First-principles data

a-In–Ga–Zn–O with cation ratio In:Ga:Zn = 1:3:6, O atom (bonded to 1 In and 4 Zn; to 4 Zn without the defect; 2.93 Å from the defect) at an O vacancy (charge +2; the missing O was bonded to 2 Ga and 1 Zn; nearest metals Ga at 1.8 Å, Zn at 2.0 Å, Ga at 2.7 Å, Zn at 3.0 Å and Zn at 3.5 Å) by r2SCAN (remark: such values missed their lab check; a learned potential made the glass; includes a lasting rearrangement of the glass) → ¹⁷O quadrupolar coupling constant C_Q 2.34 MHz, quadrupolar asymmetry parameter η<sub>Q</sub> 0.76
a-In–Ga–Zn–O with cation ratio In:Ga:Zn = 2:1:2, O atom (neighbours Ga at 1.84 Å (which has 4 O), Ga at 1.90 Å (5 O), Zn at 1.96 Å (5 O)), melt-quench model no. 3, without defects, 1 eV smearing, energy calibration from the experimental ZnO peak position by r²SCAN with a full core hole (remark: not checked against measurements; a learned potential made the glass) → maximum cross-section σ<sub>max</sub> of the 1st of 3 O K-edge absorption peaks 1.36 Mb, oxygen K-edge photoabsorption cross section at peak 2 of 3 0.96 Mb, O K-edge XANES peak cross-section (peak 3 of 3) 0.45 Mb
gas-phase dissociative electron attachment e⁻ + SiMe3(SMe) → SiMe2(SMe) + CH3⁻ by B2GP-PLYP-D3(BJ)//ωB97X-D3(BJ) (remark: not checked against measurements) → thermodynamic threshold energy at 0 K 3.81 eV
Si(SiH<sub>3</sub>)<sub>3</sub>-F + OH⁻ (Si-F cleavage in water, cluster model of halogen-etched Si), associative pathway, 4 additional explicit waters, etchant concentration 1 mol/L by PBE0-D3(BJ)/SMD//B3LYP-D4 (remark: this method missed its lab check) → maximum Gibbs energy rise from the reactants or any minimum to a later transition state at 25 °C 20.3 kJ mol⁻¹, base-10 logarithm of the per-bond Eyring rate in s⁻¹ at 25 °C and an etchant concentration of 1 mol L⁻¹ 9.2